Calculated properties

Q: What does GGA-PBEsol give for the band of the P-H stretch of PH2 bonded to Si (2 modes per cell) at the reacting site after the step PH3(g) → PH2* + H* (at two bonded surface atoms (bare Si and bare Si)) on otherwise H-covered Si(110) (1.3 nm² cell) (remark: the product may have lower forms)?
A: The bond length averaged over the stretching bonds is 1.437 Å.

Task: estimate the rev-vdW-DF2 result for the band of the Si-N stretch of NH2 bonded to Si (mixed with the motion of the slab's own bonds; one mode per cell) at the reacting site before the step N-MoF5* + N2H4 → N-MoF4(NHNH2)* + HF (earlier: MoF6 binds at N-H and loses F as HF; one surface proton had also moved) on β-Si$_3$N$_4$(0001) with 6.0 NH$_2$/nm² and 6.0 NH/nm² (cell area 1.5 nm²).
Answer: bond length averaged over the stretching bonds 1.725 Å

Task: estimate the rev-vdW-DF2 result for the band of the O-H stretch of OH bonded to Si (2 modes per cell) at the reacting site before the step O-H* + SiMe2(NMe2)2 → O-SiMe(NMe2)2* + CH4 on amorphous SiO$_2$ slab bearing 4.1 OH per square nanometer of surface (cell area 1.5 nm²) (remark: one small patch, and a learned potential made the glass).
Answer: bond length averaged over the stretching bonds 0.970 Å